Calculated properties

According to ωB97M-V without VV10//ωB97X-D3(BJ), gaseous (CF3CO)2O (name: trifluoroacetic anhydride) has a dipole moment of 1.21 D and a mean static electronic polarizability of 9.53 Å³. At the B3LYP-D4/C-PCM with no outer waters level, aqueous-phase [Cr(NO$_3$)(H$_2$O)$_5$]2+ (octahedral, quartet, ligand bound by 1 O; ligand, in any protonation state: nitrate) shows a O-H bond length of the most positive H of 0.974 Å, a zero-point energy of 377.3 kJ/mol and a coordination number of Cr of 6. At the r2SCAN+rVV10 on rescaled rev-vdW-DF2 geometries level, outward diffusion of H at the Si-terminated CoSi2(111) surface (2.0 H atoms/nm², from its most stable site up to 2.58 Å deep to that on the surface) (remark: not checked against measurements; the thin clean slab is slightly more stable with its upper planes slid) shows an overall barrier (without zero-point energy) of 0.14 eV. At the PBEsol ΔSCF on r2SCAN+rVV10 geometries level, a Si atom (bonded to 3 H and N; one of 2 alike) of intact adsorbed trisilylamine on clean α-Al$_2$O$_3$(0001) surface (coverage = 0.73/nm2) (remark: its lab check passed, but had no case like this; at best metastable, as a reacted form is lower) shows a core-level Si 2p3/2 binding energy (from the vacuum level of the adsorbate-free surface, calibrated to one measured line) of 106.25 eV.